DFT results

compound & space group & system & theory & remark & result & measured \\
\hline
yttrium gallium carbide (Y₂GaC) & R3̄m & - & r2SCAN & - & mass density 5.065 g/cm^3; ⟨d_NN⟩ 2.663 angstrom; cell length a 3.594 angstrom; cell length c 22.82 angstrom; average nearest-neighbor distance at the 12-coordinate Ga site 3.399 angstrom & - \\
Al₂InBP₄ & R3m & on the lattice of InAl2BAs4 & LDA & - & calculated bandgap energy 0.21 eV & - \\
Pb3O4 & Pbam & +4.5% uniaxial strain along [010], other dimensions held & HSE06 & - & calculated bandgap energy 1.86 eV & unstrained Pb3O4 (red lead, P42/mbc): band gap = 2.14 eV \\
niobium tungsten titanium carbide (NbW₂TiC₄) & Cmm2 & - & r²SCAN+SOC & - & formation energy -0.18 eV atom⁻¹ & - \\
In₂PN & P4̄m2 & - & PET-OMat-S (machine-learned potential) & metallic, and in good metals electrons carry most of the heat; the lattice part leaves out scattering by electrons, so may be too high & orientation-averaged phonon thermal conductivity at 300 K 29.14 W/(m·K); lattice contribution to the thermal conductivity normal to the c axis at 300 K 30.49 W/(m·K); lattice thermal conductivity κ_L along c at 300 K 26.44 W/(m·K); isotopically pure lattice thermal conductivity κ_pure at 300 K, averaged over x, y and z 29.23 W/(m·K) & - \\
ordered In₁.₅Ga₁.₅AsBi₂ & Pmm2 & - & PET-OMAD-S (machine-learned potential) & - & arithmetic mean of the Voigt and Reuss shear moduli 17.43 GPa; E_Hill 46.00 GPa; Hill-averaged Poisson ratio 0.320; aggregate compressional wave velocity V_P 3.113 km s⁻¹; transverse sound velocity v_t of the polycrystalline aggregate 1.602 km s⁻¹; θ_D from the mean sound velocity 169.4 K & - \\
tantalum silicide (Ta₃Si₄) & I4/mmm & - & HISS+SOC & - & mean atomic volume 14.9 Å³ per atom & - \\
Ti4N3 & Cmmm & -2.25% uniaxial strain along [010], other dimensions held & PBEsol & - & lowest zone-centre optic mode frequency (negative when imaginary) 237.2 cm^-1 & - \\
barium strontium copper antimonide (BaSrCuSb₂) & Cmc2₁ & - & PBEsol & - & electronic DOS in a window of about ±0.2 eV centered on the Fermi energy 0.590 states/eV per atom; arithmetic mean of the Voigt and Reuss shear moduli 16.54 GPa; E_Hill 43.28 GPa; Hill-averaged Poisson ratio 0.308; aggregate compressional wave velocity V_P 3.271 km s⁻¹; transverse sound velocity v_t of the polycrystalline aggregate 1.722 km s⁻¹ & - \\
magnesium lanthanum copper phosphide (MgLaCuP₂) & P3m1 & on the lattice of MgYCuP2 & HSEsol & - & calculated bandgap energy 0.83 eV & - \\
niobium molybdenum carbide (NbMo₇C₄) & P3m1 & - & r2SCAN & - & mass density 8.880 g/cm^3; ⟨d_NN⟩ 2.116 angstrom; cell length a 6.130 angstrom; cell length c 4.670 angstrom; mean interatomic distance between molybdenum and its 3 nearest neighbouring atoms 2.116 angstrom; mean interatomic distance between niobium and its 3 nearest neighbouring atoms 2.158 angstrom & - \\
MgGeN2 & P63/mmc & - & PBEsol+SOC & - & CBM effective mass 0.18 m_e & - \\